Computed values

Calculations on missing O atom near the interface of a HfO₂ film on GaAs(110) (d = 4.2 Å from interface 1 (upper GaAs(110)/a-HfO₂ interface) into amorphous HfO₂, coordinated by 4 Hf) with HISS (remark: one site in one model; shallow levels aren't counted; the defect moves or rebonds away from this site; includes a wider rearrangement of the stack; a lower structure may be missing) yield a stable charge state at the VBM of GaAs of 2 e and a stable charge q at the GaAs conduction-band edge Fermi level position of -1 e.